Calculated properties

HSE06 predicts that Al2Tl2SSe3 (P3m1) (-3% isotropic strain within the (0001) plane) has a calculated smallest valence-to-conduction band gap at the same k-point of 1.255 eV.

HSE06 gives ordered AlP0.5As0.5 (P3m1) (+1.2% isotropic strain within the (0001) plane) a calculated smallest valence-to-conduction band gap at the same k-point of 2.542 eV, an E_strained − E_unstrained of 3.534 meV per atom and a mean in-plane stress σ_∥ (positive = tensile) of 2.180 GPa.